First-principles data

Cd2HgS4Zn (space group Pm), Pm-ordered, unlike-pair fraction 46% by GGA-PBEsol -> relative energy vs. the Pm ordering with 62% heteroatomic pairs -1.194 meV atom⁻¹
PbCd2ZnSe4 (space group Cm) by LDA (remark: doubtful: it includes the strain energy of another functional's geometry) -> relative energy vs. the Pm ordering with 62% heteroatomic pairs -4.052 meV atom⁻¹